Calculated properties

With r2SCAN+rVV10, we obtain for Cu2CdSiTe4(001) (I-42m) with an AlSb(100) (F-43m) overlayer a work of separation W_sep of 1.15 J m-2, a shortest interatomic distance across the interface of 2.51 Å and an interface dipole potential of 1.20 eV.